Computed values

monoclinic Cd2MnNbO6 (space group C2, No. 5) | DFT (r2SCAN) (remark: not the ground state) | bulk modulus 160 GPa
trigonal CaIr2O6(11-20) slab (space group P-31m, No. 162), 10.5 Å film | DFT (r2SCAN) | largest spin moment on one atom 0.758 μB
orthorhombic Ru3B(110) slab (space group Cmcm, No. 63), 5.3 Å film | PET-OMAD-S (machine-learned potential) | surface energy 3.54 J/m2
Cs2NaTiCl6, (110) slab, about 11 Å thick, with F for the outermost Cl | hybrid DFT (HSE06) | largest spin moment on one atom 0.877 μB
orthorhombic CoCuC8N12 (space group Cmmm, No. 65) | hybrid DFT (HSE06) (remark: not the ground state; doubtful: the run may have ended in a false, metastable or unconverged electronic or spin state) | theoretical band gap 0.00 eV
full-Heusler MnRh2Si | DFT (PBEsol) | lattice constant a 5.912 Å | density 9.287 g/cm³ | mean distance to the nearest neighbour 2.560 Å | mean distance from Si to its 8 nearest neighbours 2.560 Å
NiB4O7 (space group Cmcm), Si substituting for B (site 2 of 2), 1 in 16 | DFT (r2SCAN) | net spin moment of the cell 7 μB | largest spin moment on one atom 1.584 μB
monoclinic Mg2AgInSe4(010) slab (space group Cm, No. 8), 8.5 Å film | HISS | theoretical band gap 2.60 eV